DFT results

Q: What does RPBE//rev-vdW-DF2 give for the reaction Ru(Me-amd)(CO)2* → Ru(CO)2* + Me-amd* on Ru(10-15) (Me-amd: N,N'-dimethylacetamidinate) (remark: the top lies below the separated reactants or products)?
A: The forward activation barrier from the adsorbed reactant is -0.15 eV.

Task: estimate the r2SCAN result for a Pb_{Ga} center in hexagonal GaN (total magnetization (μB): 0 for q = +1, 1 for q = 0) (remark: this method missed its lab check).
Answer: (+1/0) donor level above the valence band 2.05 eV and (+1/0) donor level below the conduction band 0.32 eV

Q: What does G₀W₀@r2SCAN + r2SCAN relaxation energies give for a Pt_{i} center in O2Zr (space group Pca21) (remark: a lower state may be missing; the guest may have taken a host atom's site; spin-orbit coupling matters here, and is left out; less sure for a partly filled d or f shell; the host's gap may be too narrow; not converged with the cell's size; not checked against measurements)?
A: The (0/−2) transition level above the valence band is 3.70 eV.

Task: estimate the rev-vdW-DF2 result for H absorbed interstitially just under the Si-terminated (111) surface of TiSi2 (C54) (axes a < b < c, 1.5 H atoms/nm², most stable site 2.15 to 4.3 Å deep) (remark: the clean surface is partly reconstructed).
Answer: greatest distance moved by a host atom 0.18 Å and energy cost of distorting the host lattice 0.21 eV